Calculated properties

| crystal | space group | system | method | density of states within about 0.4 eV of the Fermi level [states/eV per atom] |
|---|---|---|---|---|
| Ti$_6$BSb$_2$ | P$\bar{6}$2m | - | PBEsol | 0.687 |
| Ni$_2$PdS$_4$ | I4$_1$/amd | neutral point defect V$_\text{Ni}$, supercell of 28 atoms | HSE06 | 0.340 |
| Sn$_3$Pd$_{12}$Ca | P4/mmm | point defect Sb$_\text{Sn}$ (site 2 of 2), 1 of 6 replaced | HSE06 | 0.237 |
| Si11C | P3m1 | As substituting for Si (site 4 of 11), 2.27% As | vdW-DF-cx | 0.117 |